According to DFT (PBEsol), tetragonal Ti2GaSn (I-4m2, tetragonal) has a formation energy of -0.4 eV per atom.
At the PET-OMAD-S (machine-learned potential) level, rhombohedral GaAl3As3Bi (R3m, rhombohedral) shows a formation energy of -0.2 eV per atom.
At the DFT (PBEsol) level, LaZrPd2Sb2 (P-3m1) shows a formation energy of -1.0 eV per atom.
According to DFT (PBEsol), CsCl-type VRu has a formation energy of -0.2 eV per atom.
At the PBEsol+SOC level, tetragonal Au2AgCuIn2 (P-4m2, tetragonal) (remark: doubtful: it includes the strain energy of another functional's geometry) shows a formation energy of 0.0 eV per atom.
At the PET-MAD-S 1.6 (machine-learned potential) level, HgZn5S4Te2 (Cm) shows a formation energy of -0.7 eV per atom.
At the optB88-vdW level, TaAgNiCu (I-4m2) shows a formation energy of 0.2 eV per atom.
At the r2SCAN meta-GGA level, γ-lithium metaborate shows a formation energy of -2.6 eV per atom. In experiments on LiBO2 (P21/c), the formation enthalpy is -246.7 kcal/mol (298 K).
According to r2SCAN meta-GGA, half-Heusler TiRhBi has a formation energy of -0.6 eV per atom.
At the PET-OMat-S (machine-learned potential) level, tetragonal Ru5NiAl6 (P4/mmm, tetragonal) shows a formation energy of -0.6 eV per atom.
At the DFT (PBEsol) level, ZrTa2MoB4 (Pmm2) shows a formation energy of -0.8 eV per atom.
According to optB86b-vdW, triclinic Ra3Sr3Se2O4 (P-1, triclinic) (remark: doubtful: it includes the strain energy of another functional's geometry) has a formation energy of -2.4 eV per atom.
According to SOGGA, Ti2Al3 (Fdd2) (remark: doubtful: it includes the strain energy of another functional's geometry) has a formation energy of -0.4 eV per atom.
According to HSE06 hybrid DFT, Y2Pt2Te (P-6m2) has a formation energy of -1.3 eV per atom.
According to HSE06 hybrid DFT, MgHfZn4 (P6/mmm) (remark: doubtful: it includes the strain energy of another functional's geometry) has a formation energy of -0.2 eV per atom.
According to SCAN, orthorhombic MnFeB2 (Amm2, orthorhombic) (remark: doubtful: it includes the strain energy of another functional's geometry) has a formation energy of -0.4 eV per atom.